Calculated properties

According to HSE06 hybrid DFT, substitutional Si on the Hf site (Si_Hf) in HfO2 (hafnium oxide) (Pca2_1) (charge -1, spin 1/2, about C1 symmetry, nucleus: O with 3 Hf at 2.08 to 2.14 Å, 2.6 Å from the atom with the most spin) (remark: the electron may be partly the host's own) has an atomic p spin population ρp (PAW sphere) of 0.023 electrons.